Computed values

When the Sc_Ge defect in triclinic Ge4Se3S in P-1, no. 2 (ordered alloy, Wyckoff 2i, coordinated by 1 S and 2 Se at an average distance of 2.53 Å, most favourable growth limit, chemical potentials relative to the elemental phases of -4.65 eV (Sc) and 0 eV (Ge)) is calculated with r2SCAN+rVV10 with HSE06 band edges + a hydrogenic model with r2SCAN's band mass (remark: not checked against measurements), the defect formation energy of the 0 charge state for E_F at the valence band edge is 2.44 eV.
When Pd on Ga's site in luzonite Ga3AlAs4 in P-43m (an ordered alloy, in the growth that favours it most, with chemical potentials relative to the elements of -0.75 eV for Pd and -0.76 eV for Ga) is calculated with r2SCAN with HSE06 band edges (remark: not checked against measurements), the defect formation energy of the +1 charge state for E_F at the valence band edge is 1.86 eV, the defect formation energy of the 0 charge state for E_F at the valence band edge is 2.19 eV, the defect formation energy of the -1 charge state for E_F at the valence band edge is 2.88 eV, the defect formation energy of the -2 charge state for E_F at the valence band edge is 4.06 eV, the defect formation energy of the -3 charge state for E_F at the valence band edge is 5.88 eV and the formation energy ΔE_f with the Fermi level at the center of the bandgap is 2.05 eV.
We ran r2SCAN+rVV10 with HSE06 band edges + a hydrogenic model with r2SCAN's band mass on the I_Se defect in wurtzite cadmium(II) selenide (dopant-favourable growth limit, (Δμ_I, Δμ_Se) = (-1.06, -1.45) eV with respect to the elements) (remark: not converged with the cell's size; not checked against measurements) and found that its defect formation energy of the 0 charge state for E_F at the valence band edge is 0.45 eV.
We ran r2SCAN+rVV10 with HSE06 band edges on the Pt_i defect in rhombohedral dibismuth tritelluride in R-3m, no. 166 (under the most favourable growth conditions for the dopant, Δμ_Pt = -0.6 eV relative to the elemental phase) (remark: a lower state may be missing; not checked against measurements) and found that its defect formation energy of the 0 charge state for E_F at the valence band edge is 1.37 eV and its formation energy ΔE_f with the Fermi level at the center of the bandgap is 1.37 eV.
We ran r2SCAN+rVV10 with HSE06 band edges on Fe on Zn's site in MgZnSe2 in P-4m2 (an ordered alloy, in the growth that favours it most, with chemical potentials relative to the elements of -0.36 eV for Fe and -1.24 eV for Zn) (remark: not checked against measurements) and found that its defect formation energy of the +1 charge state for E_F at the valence band edge is -0.72 eV, its defect formation energy of the 0 charge state for E_F at the valence band edge is 0.33 eV, its defect formation energy of the -1 charge state for E_F at the valence band edge is 3.27 eV and its formation energy ΔE_f with the Fermi level at the center of the bandgap is 0.33 eV.
We ran r2SCAN with HSE06 band edges on interstitial Ru in Si2CN4 in Aea2 (in the growth that favours it most, with chemical potentials relative to the elements of 0 eV for Ru) (remark: a lower state may be missing; an unsure finite-size correction; not checked against measurements) and found that its defect formation energy of the +3 charge state for E_F at the valence band edge is -0.52 eV, its defect formation energy of the +2 charge state for E_F at the valence band edge is -0.31 eV, its defect formation energy of the -3 charge state for E_F at the valence band edge is 16.13 eV and its defect formation energy of the -4 charge state for E_F at the valence band edge is 21.53 eV.
When Cr on Zn's site in MgZnO2 in Pmc21 (an ordered alloy, in the growth that favours it most, with chemical potentials relative to the elements of -1.46 eV for Cr and 0 eV for Zn) is calculated with r2SCAN with HSE06 band edges (remark: the host itself is unstable; the chemical potentials are unsure; the defect may not keep this charge in a larger cell; not checked against measurements), the defect formation energy of the -1 charge state for E_F at the valence band edge is 7.08 eV.
We ran r2SCAN with HSE06 band edges on the As_Mg defect in cubic MgZn7Se8 in F-43m, no. 216 (chemically ordered alloy, growth conditions giving the lowest formation energy, Δμ(As) = 0 eV, Δμ(Mg) = -2.71 eV with respect to elemental As and Mg) (remark: the defect may not keep this charge in a larger cell; an unsure finite-size correction; not checked against measurements) and found that its defect formation energy of the +3 charge state for E_F at the valence band edge is 0.08 eV.
When the B_Te defect in ZnTe (zinc telluride) (Δμ_i = 0 for all elements, relative to the elemental phases) is calculated with HSE06 hybrid DFT (remark: not checked against measurements), the defect formation energy of the +1 charge state for E_F at the valence band edge is 5.46 eV and the defect formation energy of the 0 charge state for E_F at the valence band edge is 5.48 eV.
We ran r2SCAN+rVV10 with HSE06 band edges on the P_i defect in cubic Al4Sb3As in P-43m, no. 215 (chemically ordered alloy, growth conditions giving the lowest formation energy, Δμ(P) = -0.98 eV with respect to elemental P) (remark: a lower state may be missing; the guest may have taken a host atom's site; not checked against measurements) and found that its defect formation energy of the +3 charge state for E_F at the valence band edge is 2.02 eV.
We ran r2SCAN with HSE06 band edges on the Ni_Zn defect in zinc-blende ZnS in F-43m, no. 216 (dopant-favourable growth limit, (Δμ_Ni, Δμ_Zn) = (-0.14, -1.1) eV with respect to the elements) (remark: not checked against measurements) and found that its defect formation energy of the +1 charge state for E_F at the valence band edge is -0.02 eV, its defect formation energy of the 0 charge state for E_F at the valence band edge is 0.46 eV, its defect formation energy of the -1 charge state for E_F at the valence band edge is 2.73 eV, its defect formation energy of the -2 charge state for E_F at the valence band edge is 6.50 eV and its formation energy ΔE_f with the Fermi level at the center of the bandgap is 0.46 eV.
We ran r2SCAN+rVV10 with HSE06 band edges on the Ru_Pb defect in rock-salt lead monoselenide in Fm-3m, no. 225 (dopant-favourable growth limit, (Δμ_Ru, Δμ_Pb) = (0, -0.51) eV with respect to the elements) (remark: not checked against measurements) and found that its defect formation energy of the -3 charge state for E_F at the valence band edge is 5.14 eV, its defect formation energy of the -4 charge state for E_F at the valence band edge is 6.25 eV and its formation energy ΔE_f with the Fermi level at the center of the bandgap is 2.26 eV.